DFT results

crystal & symmetry & method & N(E) within ~0.2 eV of EF [states/eV per atom] \\
\hline
SbB3N4 & Cm & SOGGA & 0.159 \\
Hf3MoC4 & I4/mmm & r2SCAN+SOC & 0.334 \\